Mg2Ti3In (Amm2, No. 38)
functional: AM05
remark: doubtful: it includes the strain energy of another functional's geometry
enthalpy of mixing ΔH_mix from the Amm2 end members Ti5In and Mg5In: 148 meV per atom